DFT results

gas-phase dissociative electron attachment e⁻ + Zr(NMe2)4 → Zr(NMe2)3 + NMe2⁻ by B2GP-PLYP-D3(BJ)//ωB97X-D3(BJ) (remark: not checked against measurements) => thermodynamic threshold energy at 0 K 3.41 eV
reaction C5F10O(g) + e⁻ → CF3C(O)C(CF3)2⁺(g, loosely bound complex) + F⁻(g) + e⁻, parent molecule: perfluoro(3-methyl-2-butanone) by r2SCAN-D4//ωB97X-D3(BJ) (remark: not checked against measurements) => thermodynamic threshold energy at 0 K 8.76 eV
ion-pair production in the gas phase (e + RuI2(CO)4 → RuI(CO)4⁺ + I⁻ + e) by ωB97M-V//ωB97X-D3(BJ) (remark: not checked against measurements) => thermodynamic threshold energy at 0 K 6.69 eV
the gas-phase ion-pair formation e⁻ + IrOI2 → IrOI⁺ + I⁻ + e⁻ by r2SCAN-D4//ωB97X-D3(BJ) (remark: not checked against measurements; a ground state's spin is unsure) => thermodynamic threshold energy at 0 K 8.58 eV